Simulation summary

WC gives NaTaOH3 (P-1, No. 2) a density of states within about 0.4 eV of the Fermi level of 0.123 states/eV per atom.
DFT (LDA) gives Y2Mn2Se7 (Fd-3m) (remark: not the ground state) a density of states within about 0.4 eV of the Fermi level of 0.312 states/eV per atom, a spin polarisation near the Fermi level of 28.23 % and a largest spin moment on one atom of 3.452 μB.
LAK gives AuAg9In2 (Cmmm, No. 65) a density of states within about 0.4 eV of the Fermi level of 0.294 states/eV per atom.
WC predicts that Li2Fe3NbO8 (R-3m, No. 166) (remark: not the ground state) has a density of states within about 0.4 eV of the Fermi level of 0.360 states/eV per atom, a spin polarisation near the Fermi level of 0.49 % and a largest spin moment on one atom of 3.635 μB.